compound & symmetry & case & functional & electronic DOS in a window of about ±0.4 eV centered on the Fermi energy [states/eV per atom] \\
\hline
V2W3CN4 & P3m1 & neutral W vacancy (site 3 of 3), 40-atom cell & DFT-PBEsol & 0.221 \\